1. monoclinic BiSbTe$_{3}$ (space group P2/m), substitutional Gd impurity at the Bi site, an ordered alloy: DD-RSH-CAM (remark: this method missed its lab check) stable dopant charge state q (the only one) 0.00 e